Simulation summary

Q: What does r²SCAN+rVV10 give for MoO2Cl2 adsorbed on a full inhibitor layer of hexafluoroacetylacetone (enol) (bound by Hhfac → C5HO2F6* + ½ H2; 2.8 per nm²), less one molecule per cell, on clean TiN(100) (1.78 nm² cell) (remark: its electronic state is in doubt)?
A: The shortest adsorbate–surface Cl–Ti distance (Cl of the adsorbate, Ti of the surface) is 2.44 Å, the shortest adsorbate–surface O–Ti distance (O of the adsorbate, Ti of the surface) is 1.88 Å, the height of the precursor Mo atom above the topmost heavy atom of the undisturbed layer is -3.2 Å and the net charge of the adsorbed molecule by Bader charge analysis is -1.17 e.